Computed values

1. Ag2Te2Se (C2/m), (100) surface, 3.5 Å film: DFT (PBEsol) work function Φ 5.0 eV
2. orthorhombic perovskite samarium scandate: DFT (PBEsol) largest local spin magnetic moment μ_spin 4.929 μ_B